compound	space group	case	method	lowest zone-center optical phonon frequency (negative if imaginary) [cm-1]
InAl2B2N5	Imm2	-1.5% uniaxial strain along [001]	r²SCAN	135.7